{"compound": "Lu2O2Te", "space_group": "Pnma, no. 62", "method": "DFT (r2SCAN)", "crystal density [g/cc]": 9.53, "E_coh per atom [eV per atom]": 6.29}
{"compound": "La3Tl", "space_group": "Pm-3n", "method": "DFT-LDA", "crystal density [g/cc]": 8.47, "signed distance to the hull of all other phases (positive above) [meV per atom]": 92, "DOS at the Fermi level [per eV per atom]": 1.92}
{"compound": "Ba3Pd2Te", "space_group": "Pmmn, no. 59", "method": "r2SCAN+rVV10", "crystal density [g/cc]": 5.97, "signed distance to the hull of all other phases (positive above) [meV per atom]": 79, "E_coh per atom [eV per atom]": 4.01, "DOS at the Fermi level [per eV per atom]": 0.07}
{"compound": "TiRe4N3", "space_group": "P-6m2, no. 187", "method": "DFT (r2SCAN)", "crystal density [g/cc]": 15.84, "signed distance to the hull of all other phases (positive above) [meV per atom]": 53, "E_coh per atom [eV per atom]": 6.67, "DOS at the Fermi level [per eV per atom]": 0.23}
{"compound": "RbCu3Al4O8", "space_group": "R-3m, no. 166", "method": "DFT (r2SCAN)", "crystal density [g/cc]": 5.07, "signed distance to the hull of all other phases (positive above) [meV per atom]": 102, "E_coh per atom [eV per atom]": 5.41}
{"compound": "La2GaIrO6", "space_group": "P21/c, no. 14", "method": "DFT (r2SCAN)", "crystal density [g/cc]": 8.58, "signed distance to the hull of all other phases (positive above) [meV per atom]": 41, "E_coh per atom [eV per atom]": 6.06}
{"compound": "Sr4LaSbTe2Se2", "space_group": "R3m", "method": "r2SCAN+rVV10", "crystal density [g/cc]": 4.99, "signed distance to the hull of all other phases (positive above) [meV per atom]": 44, "E_coh per atom [eV per atom]": 4.55}
{"compound": "Mg3Ti4N4", "space_group": "P-3m1, no. 164", "method": "DFT (r2SCAN)", "crystal density [g/cc]": 3.91, "signed distance to the hull of all other phases (positive above) [meV per atom]": 104, "E_coh per atom [eV per atom]": 5.22, "DOS at the Fermi level [per eV per atom]": 0.23}
{"compound": "GdV3O6", "space_group": "P212121, no. 19", "method": "DFT (r2SCAN)", "crystal density [g/cc]": 6.17, "signed distance to the hull of all other phases (positive above) [meV per atom]": 11, "E_coh per atom [eV per atom]": 6.45}
{"compound": "Al2Ge2O7", "space_group": "C2/c, no. 15", "method": "DFT (r2SCAN)", "crystal density [g/cc]": 4.10, "signed distance to the hull of all other phases (positive above) [meV per atom]": 28, "E_coh per atom [eV per atom]": 5.64}
{"compound": "Sb4TeSe5", "space_group": "P2/m, no. 10", "method": "r2SCAN+rVV10", "crystal density [g/cc]": 5.96, "signed distance to the hull of all other phases (positive above) [meV per atom]": 40, "E_coh per atom [eV per atom]": 2.93}
{"compound": "Ge2MoN4", "space_group": "P-6m2, no. 187", "method": "DFT (r2SCAN)", "crystal density [g/cc]": 6.15, "E_coh per atom [eV per atom]": 4.99}
{"compound": "Ta3Ga2C2", "space_group": "P63/mmc, no. 194", "method": "DFT (r2SCAN)", "crystal density [g/cc]": 11.81, "signed distance to the hull of all other phases (positive above) [meV per atom]": 10, "E_coh per atom [eV per atom]": 6.94, "DOS at the Fermi level [per eV per atom]": 0.28}
{"compound": "Y4WN4", "space_group": "P4/nmm", "method": "DFT (r2SCAN)", "crystal density [g/cc]": 7.41, "signed distance to the hull of all other phases (positive above) [meV per atom]": 56, "E_coh per atom [eV per atom]": 6.53, "DOS at the Fermi level [per eV per atom]": 0.13}
{"compound": "Pt3Ag2", "space_group": "Cmcm, no. 63", "method": "DFT (r2SCAN)", "crystal density [g/cc]": 16.73, "signed distance to the hull of all other phases (positive above) [meV per atom]": 34, "E_coh per atom [eV per atom]": 4.59, "DOS at the Fermi level [per eV per atom]": 0.71}
{"compound": "KGaTi2O6", "space_group": "Cmcm, no. 63", "method": "r2SCAN+rVV10", "crystal density [g/cc]": 3.84, "signed distance to the hull of all other phases (positive above) [meV per atom]": 23, "E_coh per atom [eV per atom]": 5.98}
{"compound": "Ru2Ir3ZnAlSi3", "space_group": "C2/m, no. 12", "method": "DFT (r2SCAN)", "crystal density [g/cc]": 12.31, "signed distance to the hull of all other phases (positive above) [meV per atom]": 96, "E_coh per atom [eV per atom]": 5.89, "DOS at the Fermi level [per eV per atom]": 0.25}
{"compound": "Zn5O4F2", "space_group": "Pmn21, no. 31", "method": "DFT (r2SCAN)", "crystal density [g/cc]": 5.58, "signed distance to the hull of all other phases (positive above) [meV per atom]": 17, "E_coh per atom [eV per atom]": 3.74}
{"compound": "BSCl", "space_group": "Pnma", "method": "optB86b-vdW", "crystal density [g/cc]": 2.54, "signed distance to the hull of all other phases (positive above) [meV per atom]": -19}
{"compound": "BaSrMgP2", "space_group": "Cmc21, no. 36", "method": "LAK", "crystal density [g/cc]": 3.55, "signed distance to the hull of all other phases (positive above) [meV per atom]": 57}
{"compound": "Sr2MgPt2", "space_group": "Immm, no. 71", "method": "DFT (r2SCAN)", "crystal density [g/cc]": 7.94, "signed distance to the hull of all other phases (positive above) [meV per atom]": 9, "E_coh per atom [eV per atom]": 4.16, "DOS at the Fermi level [per eV per atom]": 0.44}
{"compound": "CsTa3SnSb4", "space_group": "P6/mmm, no. 191", "method": "r2SCAN+rVV10", "crystal density [g/cc]": 8.06, "E_coh per atom [eV per atom]": 4.80, "DOS at the Fermi level [per eV per atom]": 0.208}
{"compound": "GeSe", "space_group": "Pmn21", "method": "r2SCAN+D4", "crystal density [g/cc]": 5.29, "signed distance to the hull of all other phases (positive above) [meV per atom]": 46, "observed": "GeSe (orthorhombic, Pnma): density = 5.6 g/cm³ (298 K)"}
{"compound": "NaTi7V7O24(SO4)", "space_group": "P1, no. 1", "method": "r2SCAN+U", "crystal density [g/cc]": 3.87, "signed distance to the hull of all other phases (positive above) [meV per atom]": 102}